Computed values

r2SCAN meta-GGA predicts that the (01-14) surface plane of Be2C5Ti4 in P-3m1, no. 164 has a surface energy of 1.90 J/m².

r2SCAN meta-GGA predicts that WSi2 (tungsten disilicide) in C2/m, no. 12 has a crystal density of 9.92 g/cm³, a formation energy ΔEcp relative to the most competing phases of 39 meV per atom, an energy of cohesion of 6.04 eV per atom and a total density of states (TDOS) at EF of 0.05 per eV per atom. When WSi2 (C11b, I4/mmm) is measured, the density is 9870 kg/m³, or 9.87 g/cm³.

r2SCAN+rVV10 gives Al2CuF15In2 in R-3c, no. 167 an incompressibility of 48 GPa.

r2SCAN meta-GGA gives DyPdSb in Pnma, no. 62 an average volume per atom of 22.0 A^3/atom.

r2SCAN+rVV10 gives the (010) surface of LaBO3 in Pnma (remark: about 1.3 eV less on a face of like energy) an ionization potential (semilocal DFT) of 7.14 eV and an E_vac − E_CBM (semilocal DFT) of 1.82 eV.

r2SCAN meta-GGA gives CaBiZnO2(AsO4) in Pnma a crystal density of 5.70 g/cm³, a formation energy ΔEcp relative to the most competing phases of 26 meV per atom and an energy of cohesion of 4.49 eV per atom.

r2SCAN meta-GGA gives Mn3O8V3 in P1, no. 1 a calculated Eg of 0.28 eV.

r2SCAN meta-GGA gives CrMoN2 in P63/mmc an incompressibility of 288 GPa.

r2SCAN meta-GGA predicts that HfTa4C5 (tetratantalum hafnium pentacarbide) in I4/m, no. 87 has an incompressibility of 321 GPa.

HSE06 hybrid DFT gives Ti8Sn15MoO48 in Cmm2 an average volume per atom of 11.4 A^3/atom.

r2SCAN+rVV10 predicts that Ca3SbAs in Pnma has a net spin moment of 0.00 μB per atom.

r2SCAN+rVV10 predicts that the (100) surface plane of BaGaO6SbSr in F-43m, no. 216 (against: water) (remark: from the mean of two faces 2.4 eV apart; about 1.9 eV more on a face of like energy) has an ionization potential (semilocal DFT) of 5.18 eV and an E_vac − E_CBM (semilocal DFT) of 3.56 eV.